Computed values

Task: estimate the r²SCAN result for Ti6SiBi2 (P-62m, #189).
Answer: occupation n_3d per Ti atom 3.0, centre of gravity of the occupied Ti 3d states with respect to the Fermi energy -1.65 eV, occupation n_3p per Si atom 3.2, centre of gravity of the occupied Si 3p states with respect to the Fermi energy -3.36 eV, occupation n_6s per Bi atom 1.6 and centre of gravity of the occupied Bi 6s states with respect to the Fermi energy -12.14 eV

Q: What does r²SCAN give for Ni4SrB4 (P4_2/n, #86)?
A: The 400–700 nm absorption cross section per volume of a sphere in water in the small-particle limit is 20 μm²/μm³ and the 700–1350 nm absorption cross section per volume of a sphere in water in the small-particle limit is 6.1 μm²/μm³.

Q: What does r2SCAN+rVV10 give for C8H11N9O5 (P2_1/m, #11)?
A: The m_h* along c is 4.5 m₀, the effective hole mass parallel to b is 8.7 m₀ and the effective hole mass m_h along the reciprocal axis a* is 32 m₀.

Q: What does r²SCAN give for Mg2LaCa2 (Cmcm, #63)?
A: The electric field gradient (EFG) V_zz at lanthanum nuclei is 0.85 ×10²¹ V/m², the EFG asymmetry (La) is 0.34, the magnitude of the La quadrupole coupling constant is 4.21 MHz and the highest La NQR frequency is 0.893 MHz.

Task: estimate the r²SCAN result for BeCl2 (I41/acd).
Answer: effective mass of conduction electrons within the a–b plane 0.96 m₀ and electron effective mass along [001] 1.2 m₀

Q: What does r²SCAN give for GaPdRuHf (I-4m2, #119)?
A: The mean Bader charge on hafnium atoms is 1.68 e, the mean Bader charge on ruthenium atoms is -0.99 e, the mean Bader charge on palladium atoms is -0.89 e and the mean Bader charge on gallium atoms is 0.20 e.

Q: What does r²SCAN give for Zn2AuY (Cmcm, #63)?
A: The elastic constant C11 is 162 GPa, the elastic constant C12 is 68.0 GPa, the elastic constant C13 is 80.2 GPa, the elastic constant C22 is 161 GPa, the elastic constant C23 is 78.3 GPa and the elastic constant C33 is 106 GPa.

Q: What does r²SCAN give for AuBaGe (P2_13, #198)?
A: The wavelength of the reflectance dip is 480 nm and the reflectance at the dip is 34 %.

Task: estimate the r2SCAN+U result for K3NiPd2O6 (C2/m).
Answer: calculated energy band gap 0.09 eV

Q: What does r²SCAN give for Mo9NiSi6 (I-42m)?
A: The mean Bader atomic volume of molybdenum is 14.5 Å³, the mean Bader atomic volume of nickel is 11.2 Å³ and the mean Bader atomic volume of silicon is 13.6 Å³.

Task: estimate the r2SCAN+U result for MnCoTl2Cl6 (P-1, #2).
Answer: average volume per atom 24.4 Å3/atom

Q: What does r²SCAN give for PdCoTa (C2/m, #12)?
A: The electronic density of states at the Fermi level N(E_F) is 0.31 per eV per atom.

Q: What does r²SCAN give for In6Cu6Y (Immm, #71)?
A: The electric field gradient (EFG) V_zz at yttrium nuclei is -0.93 ×10²¹ V/m² and the EFG asymmetry (Y) is 0.00.

Q: What does HSE06 give for NaCdBF6 (C2, #5)?
A: The calculated E_g^dir is 7.13 eV and the calculated energy gap including spin-orbit interaction is 6.31 eV.

Q: What does r²SCAN give for SrRh3Ge2 (Imma)?
A: The d_NN(Rh–Ge) is 2.46 angstrom and the d_NN(Sr–Rh) is 3.27 angstrom.

Task: estimate the r2SCAN+U result for CrGeSbO6 (P42nm).
Answer: n-type DOS effective mass 0.37 m₀, effective density of states at the conduction band edge at room temperature 5.7e+18 cm^-3, separation between the lowest conduction band and the next one of the same spin 0.86 eV, valence-band hole effective mass 14 m₀, DOS effective mass m*_DOS (holes) 16 m₀ and effective density of states for holes at room temperature 1.6e+21 cm^-3

Q: What does r2SCAN+rVV10 give for VTe3 (P2_1/m, #11)?
A: The density of states at the Fermi level with spin-orbit coupling is 0.44 per eV per atom.

Task: estimate the r2SCAN shifted to the HSE06 gap result for NpPrLi2O2Se2 (P4mm, #99) (remark: 4f levels left out).
Answer: calculated blueshift of the absorption onset from the bandgap 0.27 eV, direct absorption onset at α = 10 μm⁻¹ 2.79 eV, direct absorption coefficient at 589 nm 0.00 per μm and photovoltaic efficiency limit of a 0.5 μm film from direct optical transitions 13.4 %

Q: What does r2SCAN+rVV10 give for C12H8N2O4Zn (Fdd2, #43)?
A: The bulk modulus B_0 is 16 GPa.

Q: What does r²SCAN give for AcMg2Ag (Cmcm)?
A: The d_NN(Mg–Ag) is 2.86 angstrom and the d_NN(Ac–Ag) is 3.16 angstrom.

Q: What does r²SCAN give for MoSnO4 (I4_1md, #109)?
A: The electric field gradient (EFG) V_zz at tin nuclei is 7.54 ×10²¹ V/m², the EFG asymmetry (Sn) is 0.19, the electric field gradient (EFG) V_zz at molybdenum nuclei is -9.19 ×10²¹ V/m², the EFG asymmetry (Mo) is 0.53, the magnitude of the Mo quadrupole coupling constant is 4.89 MHz and the highest Mo NQR frequency is 1.40 MHz.

Task: estimate the HSE06 result for Rb2LiAsS4 (Fddd).
Answer: calculated energy band gap 3.24 eV

Task: estimate the HSE06 result for K2Ni3Te4 (Fmmm).
Answer: calculated energy band gap 0.92 eV

Task: estimate the r2SCAN+U result for Cd(VO)2(PO4)2 (Fdd2).
Answer: average spin moment m_s per V site including the moments it induces 1 μ_B